Calculations on MnFe2Si (Pm-3m) with optPBE-vdW (remark: not the ground state) yield a magnetization M of 0.7 Bohr magnetons per atom. Experimentally, MnFe2Si (L2_1, Fm-3m) has a saturation moment per atom of 0.44 μB.
With MGGAC, we obtain for Co2AlSn2 (P-3m1) a N(E) within ~0.2 eV of EF of 0.330 states/eV per atom.